Computed values

Task: estimate the r2SCAN+rVV10 result for Ba3Al2P4 (Pnma) (remark: without LO-TO splitting).
Answer: top optical phonon 438 cm⁻¹

Q: What does r2SCAN+rVV10 give for plumboselite (Pb3O2(SeO3)) (remark: without LO-TO splitting)?
A: The top optical phonon is 789 cm⁻¹.